Simulation summary

InGa$_{3}$PAs$_{3}$(010) slab (space group P1), 4.0 Å thick by hybrid DFT (HSE06) => surface energy γ 0.49 J m⁻²
Zn$_{5}$SSe$_{3}$Te(11$\bar{2}$0) slab (space group R3m), 4.0 Å thick by hybrid DFT (HSE06) => surface energy γ 0.23 J m⁻²
barium silver silicide (BaAgSi) (space group P2$_{1}$3), (001)-oriented surface, 6.8 Å thick by DFT (r2SCAN) => surface energy γ 0.78 J m⁻²
Pd-Au compound Pd$_{5}$Au (space group C2/m), (010)-oriented surface, 12.4 Å thick by HSE12s (remark: doubtful: it includes the strain energy of another functional's geometry) => surface energy γ 1.46 J m⁻²
lanthanum aluminum silicide (La$_{3}$Al$_{3}$Si) (space group Imm2), (010)-oriented surface, 6.6 Å thick by r2SCAN+SOC (remark: doubtful: it includes the strain energy of another functional's geometry) => surface energy γ 1.18 J m⁻²
rubidium beryllium fluoride (RbBeF$_{3}$) (space group P2$_{1}$2$_{1}$2$_{1}$), (001)-oriented surface, 18.8 Å thick by SCAN+rVV10 (remark: doubtful: it includes the strain energy of another functional's geometry) => surface energy γ 0.20 J m⁻²
strontium magnesium germanide (SrMgGe$_{3}$) (space group Cmcm), (001)-oriented surface, 4.0 Å thick by PET-MAD-S 1.6 (machine-learned potential) => surface energy γ 0.74 J m⁻²
In$_{4}$NP$_{2}$As(010) slab (space group Cm), 10.1 Å thick by DFT (r2SCAN) => surface energy γ 0.58 J m⁻²
RbK2NbO4 (space group I-42m), (100) surface, 14.8 Å film by mBEEF (remark: doubtful: it includes the strain energy of another functional's geometry) => surface energy γ 0.45 J m⁻²
Sc-Ir-Co compound Sc$_{3}$Ir$_{2}$Co (space group Cmmm), (010)-oriented surface, 6.7 Å thick by DFT-PBEsol => surface energy γ 2.03 J m⁻²
LiC$_{2}$HO$_{2}$(010) slab (space group P$\bar{1}$), 9.4 Å thick by vdW-DF-C09 (remark: doubtful: it includes the strain energy of another functional's geometry) => surface energy γ 0.47 J m⁻²
CuAl2-type Ta2Ni (space group I4/mcm), (100) surface, 12.3 Å film by hybrid DFT (HSE06) (remark: doubtful: it includes the strain energy of another functional's geometry) => surface energy γ 2.98 J m⁻²
Ag4SiSe4 (space group Cm), (010) surface, 4.4 Å film by MACE-MPA-0 (machine-learned potential) => surface energy γ 0.29 J m⁻²
cadmium zinc sulfide (Cd$_{3}$ZnS$_{4}$) (space group R3m), (11$\bar{2}$0)-oriented surface, 8.1 Å thick by BEEF-vdW (remark: doubtful: it includes the strain energy of another functional's geometry) => surface energy γ 0.38 J m⁻²
Rh-Al compound RhAl$_{3}$ (space group P6$_{3}$/mmc), (0001)-oriented surface, 3.9 Å thick by BLYP (remark: doubtful: it includes the strain energy of another functional's geometry) => surface energy γ 1.06 J m⁻²
Mg-Ru-Pd-Sn compound Mg$_{3}$RuPd$_{2}$Sn$_{3}$ (space group P$\bar{6}$2m), (10$\bar{1}$0)-oriented surface, 13.1 Å thick by hybrid DFT (HSE06) (remark: doubtful: it includes the strain energy of another functional's geometry) => surface energy γ 1.07 J m⁻²
SrNi4P2 (space group P42/mnm), (001) surface, 8.7 Å film by vdW-DF3-opt2 (remark: doubtful: it includes the strain energy of another functional's geometry) => surface energy γ 1.58 J m⁻²
Ta-W-Mo compound Ta$_{5}$W$_{6}$Mo (space group Immm), (001)-oriented surface, 13.5 Å thick by EAM (force field) => surface energy γ 2.25 J m⁻²
MoCo2Al (space group Fm-3m), (110) surface, 4.1 Å film by EAM (force field) => surface energy γ 1.58 J m⁻²
tungsten aluminum oxide (WAlO$_{4}$) (space group Cmmm), (100)-oriented surface, 15.9 Å thick by DFT-PBEsol => surface energy γ 2.35 J m⁻²
IrSiTe(010) slab (space group P2$_{1}$/c), 9.4 Å thick by hybrid DFT (HSE06) => surface energy γ 1.54 J m⁻²
Ti-V compound TiV$_{5}$ (space group Cmmm), (100)-oriented surface, 6.4 Å thick by r2SCAN+D3(BJ) => surface energy γ 3.00 J m⁻²
titanium indium nitride (Ti$_{2}$In$_{2}$N) (space group R$\bar{3}$m), (11$\bar{2}$0)-oriented surface, 9.4 Å thick by DFT (r2SCAN) => surface energy γ 1.31 J m⁻²
hafnium thallium carbide (Hf$_{2}$TlC) (space group P6$_{3}$/mmc), (10$\bar{1}$0)-oriented surface, 5.7 Å thick by PET-OMAD-S (machine-learned potential) => surface energy γ 2.07 J m⁻²